Ag3In2BiO6 (space group C2/m), (010) surface, 10.2 Å film | MACE-MPA-0+D3(BJ) (machine-learned potential) | E_surf 0.94 J m⁻²
Na4OBr2(001) surface (space group I4/mmm, no. 139), 14.5 Å thick layer | GGA-PBE (remark: doubtful: it includes the strain energy of another functional's geometry) | E_surf 0.11 J m⁻²
MoGeSi(100) surface (space group I4mm, no. 107), 4.9 Å thick layer | GGA-PBEsol | E_surf 2.50 J m⁻²
WC-type MoN(11-20) surface (space group P-6m2, no. 187), 8.5 Å thick layer | PET-OMAD-S (machine-learned potential) | E_surf 2.08 J m⁻²
SnTe2 (space group Pa-3), (001) surface, 11.2 Å film | r2SCAN meta-GGA (remark: doubtful: it includes the strain energy of another functional's geometry) | E_surf 0.15 J m⁻²
WC-type ZrS(11-20) surface, 6.9 Å thick layer | PW91 (remark: doubtful: it includes the strain energy of another functional's geometry) | E_surf 1.75 J m⁻²
rock salt LuBi(001) surface, 15.5 Å thick layer | GGA-PBE | E_surf 0.49 J m⁻²
NbRuCoAl intermetallic (space group P4mm, no. 99), (110)-oriented surface, 8.7 Å thick layer | LDA (VWN) (remark: doubtful: it includes the strain energy of another functional's geometry) | E_surf 2.14 J m⁻²
KF (potassium fluoride) (space group Fm-3m, no. 225), (001)-oriented surface, 15.9 Å thick layer | GGA-PBEsol | E_surf 0.19 J m⁻²
fcc Ir(110) surface, 5.5 Å thick layer | DFT-LDA (remark: doubtful: it includes the strain energy of another functional's geometry) | E_surf 3.50 J m⁻²
TaMo4 intermetallic (space group R-3m, no. 166), (0001)-oriented surface, 18.2 Å thick layer | GGA-PBEsol | E_surf 3.27 J m⁻²
α-quartz SiO2 (space group P3121), (0001) surface, 12.9 Å film | GGA-PBEsol (remark: doubtful: it includes the strain energy of another functional's geometry) | E_surf 2.29 J m⁻² [experiment: SiO2 (quartz, P3121): mean surface energy = 0.78 J/m² (powder)]